Li₂PdAg₂ in R3̄m | r2SCAN | electrical resistivity of a square nanowire 8 nm wide at 300 K (r2SCAN) 7.0 uOhm cm
NaPdH3 in Pm-3m | r2SCAN | electrical resistivity of a square nanowire 8 nm wide at 300 K (r2SCAN) 6.3 uOhm cm
YAlSi in P6̄m2 | r2SCAN | electrical resistivity of a square nanowire 8 nm wide at 300 K (r2SCAN) 92.7 uOhm cm
LiScSn₂ in P4/mmm | r2SCAN | electrical resistivity of a square nanowire 8 nm wide at 300 K (r2SCAN) 36.9 uOhm cm
HfBi in P4/nmm | r2SCAN | electrical resistivity of a square nanowire 8 nm wide at 300 K (r2SCAN) 40.0 uOhm cm
LiRhAl2 in Fm-3m | r2SCAN | electrical resistivity of a square nanowire 8 nm wide at 300 K (r2SCAN) 19.4 uOhm cm
L12 LaTl3 in Pm-3m | r2SCAN | electrical resistivity of a square nanowire 8 nm wide at 300 K (r2SCAN) 38.8 uOhm cm